Simulation summary

| formula | case | functional | remark | result |
|---|---|---|---|---|
| α-Al2O3 | oxygen self-interstitial, charge +2, spin 1, about C1 symmetry, nucleus: Al with 6 O at 1.77 to 1.94 Å, 1.87 Å from the atom with the most spin | r²SCAN on HSE06 geometries | a lower, rearranged state exists; the ground state is unsure; the sign means little, as η is near 1 | ²⁷Al CQ 4.81 MHz |
| wurtzite AlN | antisite aluminum on the nitrogen sublattice, charge -1, spin 1/2, about Cs symmetry, nucleus: Al with 3 N at 1.89 to 1.90 Å and 1 Al at 2.25 Å, 2.25 Å from the atom with the most spin | DD-PBE0 on HSE06 geometries | - | ²⁷Al CQ -7.30 MHz; spin density integrated over the atom's Voronoi cell 0.014 electrons |